Calculated properties

1. TlIn3(OH)8F4 (P-1): HSE06+D3 calculated band-gap energy 3.65 eV
2. Ba4GeTe2 (I-42d): r2SCAN+rVV10 calculated band-gap energy 0.76 eV
3. CuIn4Nb5O20 (P-1): DFT-HSE06 calculated band-gap energy 2.04 eV
4. NaSr4GdYAl(BO3)6 (P1): DFT-HSE06 calculated band-gap energy 6.74 eV
5. TiCoRuGa (F-43m): DFT-r2SCAN calculated band-gap energy 0.00 eV
6. BaLa2CdSe5 (I4/mcm): r2SCAN+rVV10 calculated band-gap energy 1.05 eV
7. Sr7La5Os4O24 (P1): DFT-r2SCAN calculated band-gap energy 0.00 eV
8. BeCoAlO4 (Pnma): DFT-HSE06 calculated band-gap energy 4.87 eV
9. Mg5Cd24SnSe30 (P1): HSEsol calculated band-gap energy 0.91 eV
10. HfNI (R-3m): DFT-HSE06 calculated band-gap energy 1.79 eV
11. Hg2(HF)(OH)2F2 (P21): DD-r2SCANH with spin-orbit coupling calculated band-gap energy 4.53 eV
12. Cs3TaO4 (Pmmn): DFT-HSE06 calculated band-gap energy 5.21 eV
13. KLi2Sb (Fm-3m): DFT-HSE06 calculated band-gap energy 2.03 eV
14. RbAl3Sn2As6 (I-4m2): DFT-HSE06 calculated band-gap energy 0.06 eV
15. BiGaO3 (Cmc21): DFT-HSE06 calculated band-gap energy 4.09 eV
16. orthorhombic LaTaO4: DFT-HSE06 calculated band-gap energy 5.06 eV